Formula; Symmetry; Case; Theory; Remark; Result
lone niobium atom on a free-standing one-layer 1T-HfS2 membrane with one missing S atom in the top face; -; at the highest point of the minimum-energy path through the sheet; r²SCAN+rVV10; -; "Δz from the sheet mid-plane (positive upward) 0.37 angstrom; net atomic charge of Nb from Bader analysis 1.15 e; local magnetic moment on the Nb atom from Hirshfeld partitioning 0.77 μ_B; total spin moment of the cell 1 μ_B; d_min(Nb–S) 2.41 angstrom; d_min(Nb–Hf) 2.90 angstrom"
flat-layered hexagonal phase of ZnS, with out-of-plane buckling not allowed; -; variable-cell relaxation to zero stress; HSE06 on r²SCAN+rVV10 geometries; this method missed its lab check; computed Eg 2.54 eV
SiO2; #92; low cristobalite, (011)[100] shear, all other stress components relaxed; r2SCAN meta-GGA; past the first instability in r2SCAN; "deformation energy (49% strain in shear) 377.7 meV/atom; deformation energy (50.7% strain in shear) 408.1 meV/atom; deformation energy (52.5% strain in shear) 442.6 meV/atom; deformation energy (56% strain in shear) 563.9 meV/atom"
4H-SiC; -; Si_{C}-O_{i}, at the h site of C, total magnetic moment 0 μ_B for q = +2 and 1 μ_B for q = +1, metastable configuration for q = +1; HSE06 hybrid DFT; one charge is never the lowest (negative U); "offset ΔQ of the potential energy curve minima for charge states +2 and +1 4.18 amu^½ Å; ΔR_max between charge states +2 and +1 0.55 angstrom"
Sn migration along a Σ3 [1-10](112) symmetric tilt boundary of bcc-Mo; -; -; RPBE; the same calculation in r2SCAN missed its lab check; "diffusion activation energy along [1-10], including any defect formation 3.57 eV; diffusion activation energy along [11-1], including any defect formation 3.31 eV; activation energy in the easiest direction minus the bulk value -0.40 eV; Qgb,min − Q_bulk + E_seg -0.64 eV"
gaseous Ir(chd)Br; -; chd: 1,3-cyclohexadiene; ωB97X-D3(BJ); -; magnitude of the dipole moment 4.64 D
Gd in place of Hf at the head-to-tail 90° domain wall on (011) in polar orthorhombic (Pca21) Hf0.5Zr0.5O2; -; a twin that exchanges b and c, by the operation (a,c,b), cations ordered in planes that alternate along a, charge -1, defect at (0, 0, 0) of the non-polar parent's cell, one defect per 75 Å² of wall, wall moving with oxygen staying in its cation tetrahedron; LDA on r²SCAN+rVV10 geometries; "not checked against measurements; the periodic cell distorts the wall's potential step; the wall slides freely from some places; uncorrected for its images' field, which can attract the wall"; "overall barrier to wall passage through the defect, lower-barrier direction 0.296 eV; overall energy barrier for the domain wall to pass the defect, harder direction 0.376 eV"
bare (01-12) surface of α-Fe2O3; -; reaction Fe(OCH3)* + CH3OH(g) → Fe(OCH3)2* + H* (on O) at a top Fe atom (originally bonded to 5 O), surface area of 1.35 nm² per cell; rev-vdW-DF2//r²SCAN+rVV10; not checked against measurements; reaction energy ΔE for taking up the ligand -0.56 eV
(0001)-oriented β-Si3N4 with surface concentrations of 6.0 × 10¹⁴ NH2/cm² and 6.0 × 10¹⁴ NH/cm²; -; "O atom (in C6H14O3V; bonded to V) of the adsorbed product of the step N-H* + VO(OiPr)3 → N-VO(OiPr)2* + iPrOH, coverage = 0.67/nm2"; HSE06 ΔSCF on r²SCAN+rVV10 geometries; "its lab check passed, but had no case like this; the product may have lower forms; less sure, as electrons probably drifted into a level that the hole pulls down"; O 1s core ionization energy (relative to the vacuum level of the surface with no adsorbate, calibrated using one experimental peak) 534.95 eV
AlN(10-10) (clean surface); -; "C atom (in C4F3; bonded to 2 C, and to N of the surface) of reacted hexafluorobutadiene (split into 3 × F (on Al) and C4F3 (on Al and N)), coverage = 1.08/nm2"; r²SCAN ΔSCF on r²SCAN+rVV10 geometries; "its lab check passed, but had no case like this; other products may be lower; less sure, as electrons probably drifted into a level that the hole pulls down"; C 1s core ionization energy (relative to the vacuum level of the surface with no adsorbate, calibrated using one experimental peak) 291.36 eV
HfO2; #29; Y_{Hf}-Y_{Hf}, ground-state structure at each charge state q; r2SCAN meta-GGA; "the pair may not be bound; its two charges lie on unlike sites or axes; one charge would lose its carrier to a band; not checked against measurements"; "trap level Et − Ev (0/2-) -0.04 eV; ∂(ε(0/-2) − E_VBM)/∂P -10 meV/GPa; linear pressure coefficient of E_CBM − ε(0/-2) 21 meV/GPa"
an N dangling bond (backed by two Si) with S in place of the N near the interface of Si3N4 on the polar faces of GaN; -; 2.5 Å into the amorphous Si3N4 from interface 2, the N face, (000-1), of GaN against Si3N4; HSE06 hybrid DFT; one site in one model; "net spin moment, q = +2 0.00 μ_B; length of the shortest bond formed by the S atom, with N, charge state +2 1.796 angstrom; IAO charge on the sulfur atom (q = +2) 0.03 e"